aminated (001) surface of monoclinic HfO$_2$ with 3.8 bridging NH$_2$ and 3.8 bridging OH groups per nm², surface N atom (bonded to 2 H and Hf, and to O of the adsorbate; donating an H bond to O; 0.8 Å above the adsorbate-free surface's top heavy atom) beside intact adsorbed O3, coverage 0.95 per nm²
functional: r2SCAN+rVV10
remark: the surface is metastable, as it has a lower form; at best metastable, as a reacted form is lower; a bond of the surface opens
r(N-H): 1.02 Å
r(N-Hf): 2.44 Å
bond length between surface N and adsorbate O: 1.44 Å
r(H···O) as hydrogen-bond donor: 2.12 Å

Ru(0001)-(2×2) with 0.25 ML of O in hcp sites, N atom (in C8H20N2Si; bonded to H, C and Si) of reacted SiH2(NHtBu)2 (split into C8H20N2Si (on O and Ru) and 2 × H (on Ru)), coverage 0.57 per nm²
functional: r2SCAN+rVV10
remark: other products may be lower
r(N-H): 1.01 Å
r(N-C): 1.47 Å
r(N-Si): 1.71 Å
z − z(top heavy atom of the adsorbate-free surface): 2.5 Å

adsorbate-free Cu(111), N atom (in NH2; bonded to 2 H, and to 2 Cu of the surface) of the adsorbed product of the step NH3 → NH2* + H* (NH3 dissociates at a bond to H), coverage 1.14 per nm²
functional: r2SCAN+rVV10
remark: the product may have lower forms
r(N-H): 1.02 Å
N–Cu bond length to the surface: 1.96 Å
z − z(top heavy atom of the adsorbate-free surface): 1.6 Å

(10-10) surface of β-Si$_3$N$_4$ with NH$_2$ and NH coverages of 4.5 and 4.5 nm⁻², surface N atom (bonded to 2 H and Si, and to In of the adsorbate; donating 2 H bonds to N; 0.1 Å above the adsorbate-free surface's top heavy atom) beside intact adsorbed InMe3, coverage 0.76 per nm²
functional: r2SCAN+rVV10
r(N-H): 1.02 Å
r(N-Si): 1.76 Å
bond length between surface N and adsorbate In: 2.35 Å
r(H···N) of the shortest donated H-bond: 1.99 Å

AlN(10-10) fully covered with Al-NH$_2$ and N-H groups (one NH$_2$ per top Al, one H per top N), surface N atom (bonded to 2 H and Al, and to Si of the adsorbate; donating an H bond to N; 0.2 Å above the adsorbate-free surface's top heavy atom; one of 2 alike) beside intact adsorbed SiH2Cl2, coverage 1.08 per nm²
functional: r2SCAN+rVV10
remark: partly dissociated, with a bond stretched by over 18%
r(N-H): 1.02 Å
r(N-Al): 1.92 Å
bond length between surface N and adsorbate Si: 1.92 Å
r(H···N) as hydrogen-bond donor: 2.34 Å

amorphous InGaZnO$_4$ surface at a coverage of 6.9 OH per nm², N atom (in C8H23N2Si; bonded to H, 2 C and Si; donating an H bond to O) of reacted SiH2(NEt2)2 (turned into C8H23N2Si (with H from the slab, on Ga and O)), coverage 0.43 per nm²
functional: r2SCAN+rVV10
remark: one small patch, and a learned potential made the glass; the surface is metastable, as it has a lower form; other products may be lower
r(N-H): 1.05 Å
r(N-C): 1.48 Å
r(N-Si): 2.02 Å
r(H···O) as hydrogen-bond donor: 1.69 Å
z − z(top heavy atom of the adsorbate-free surface): 1.5 Å

hydroxylated m-ZrO$_2$(-111) slab with 4.5 bridge-bonded OH per nm² of surface, N atom (bonded to H, C and Si; accepting an H bond from O) of intact adsorbed SiH2(NHtBu)2, coverage 0.75 per nm²
functional: r2SCAN+rVV10
remark: a bond of the surface opens
r(N-H): 1.01 Å
r(N-C): 1.49 Å
r(N-Si): 1.75 Å
hydrogen-bond distance to the H of the donor O–H group: 1.97 Å
z − z(top heavy atom of the adsorbate-free surface): 1.8 Å

hydroxylated (0001) surface of α-Al$_2$O$_3$ with a bridging OH density of 15.3 nm⁻², N atom (in a molecule with no bond to the surface; bonded to H, C and N; donating an H bond to O) of intact adsorbed 1,2,4-triazole, coverage 0.73 per nm²
functional: r2SCAN+rVV10
r(N-H): 1.05 Å
r(N-C): 1.34 Å
d_N-N: 1.35 Å
r(H···O) as hydrogen-bond donor: 1.62 Å
z − z(top heavy atom of the adsorbate-free surface): 2.5 Å